{"compound": "monoclinic HfZrV2Se2Te6", "space_group": "Pm", "method": "rev-vdW-DF2", "ρ [g/cm3]": 6.865, "average distance from each atom to its closest neighbor [Å]": 2.667, "length of lattice vector a [Å]": 6.503, "b-axis lattice constant [Å]": 3.728, "cell length c [Å]": 12.92, "cell angle beta (conventional cell) [degrees]": 90.41}
{"compound": "tetragonal VMnPt4Al2", "space_group": "P4mm", "method": "GGA-PBEsol", "ρ [g/cm3]": 13.71, "average distance from each atom to its closest neighbor [Å]": 2.682, "length of lattice vector a [Å]": 3.946, "cell length c [Å]": 7.311, "⟨d⟩ from the V site to its 12 NNs [Å]": 2.728}
{"compound": "tetragonal Ru3Co3Ni", "space_group": "I4mm", "method": "GGA-PBEsol", "atomic volume [A^3/atom]": 12}
{"compound": "tetragonal MnNi2Mg3", "space_group": "P4/mmm", "method": "PBEsol+DMFT", "remark": "not the ground state", "max. long-lived d moment (PM state) [Bohr magnetons]": 3.655, "max. instantaneous d moment [Bohr magnetons]": 3.738}
{"compound": "orthorhombic MgCd3Se3Te", "space_group": "Pmm2", "method": "GGA-PBEsol", "atomic volume [A^3/atom]": 23}
{"compound": "tetragonal TaFeGa5", "space_group": "P4/mmm", "method": "r²SCAN", "ρ [g/cm3]": 9.168, "average distance from each atom to its closest neighbor [Å]": 2.516, "length of lattice vector a [Å]": 4.037, "cell length c [Å]": 6.505, "⟨d⟩ from the Ta site to its 12 NNs [Å]": 2.828}
{"compound": "monoclinic Ti2CdI4", "space_group": "C2/m", "system": "biaxial ε∥ = +1.6%, (001) plane", "method": "r²SCAN", "distance from cadmium to the furthest atom in its first coordination sphere [Å]": 4.158, "εzz (z normal to the (001) plane) [%]": -0.456}
{"compound": "monoclinic Sr2FeCuO4", "space_group": "C2/m", "system": "pressure: 1.5 GPa", "method": "GGA-PBEsol", "atomic volume [A^3/atom]": 14}
{"compound": "monoclinic MnFe2Ni8", "space_group": "C2/m", "system": "+1.2% axial strain in the [100] direction", "method": "GGA-PBEsol", "distance from iron to the furthest atom in its first coordination sphere [Å]": 2.538, "mean lateral strain ε_lat [%]": -0.372}
{"compound": "monoclinic TaMnAu6", "space_group": "C2/m", "method": "r²SCAN", "formation energy per atom [eV per atom]": -0.1}
{"compound": "La2Ni3ZnSb4", "space_group": "P-4m2", "system": "+1% uniaxial strain along [110]", "method": "PET-OMat-S (machine-learned potential)", "strain energy [meV per atom]": 0.514, "uniaxial stress (tension positive) [GPa]": 0.748}
{"compound": "FeCuC5N6O", "space_group": "I4mm", "system": "-0.8% biaxial strain in the (110) plane", "method": "r²SCAN", "length of lattice vector a [Å]": 7.066, "cell length c [Å]": 10.80, "ρ [g/cm3]": 1.721, "average distance from each atom to its closest neighbor [Å]": 1.247, "minimum first-shell distance around Fe [Å]": 1.648, "distance from iron to the furthest atom in its first coordination sphere [Å]": 1.648}